Calculated properties

With optB88-vdW//rev-vdW-DF2, we obtain for the elementary step *MoN → *Mo + *N on Mo(110) (remark: this method puts whole depositions too far uphill) a reaction energy (each species adsorbed separately) of 0.00 eV.
Calculations on the etch step ClF3(g) → Cl (on 3 W) + 3 F (each on 3 W) (ClF3 breaking its Cl-F bond) on bare WC(0001), ending in W (in-plane supercell area: 0.88 nm2) with r2SCAN+rVV10 (remark: not checked against measurements) yield a reaction energy (from the separated reactants to the product) of -13.71 eV.
With RPBE//rev-vdW-DF2, we obtain for SiH₃CH₃* dissociation to SiH₂CH₃* + H* on the NiSi(111) surface exposing both Ni and Si (remark: not checked against measurements) a reaction energy (each species adsorbed separately) of -1.16 eV.
With r2SCAN+rVV10//rev-vdW-DF2, we obtain for CF₃C(O)CC(O)CF₂O(a) → CF₂C(O)CC(CF₃)O(a) + O(a) on the Cu(111) facet (remark: not checked against measurements) a reaction energy (each species adsorbed separately) of 1.17 eV.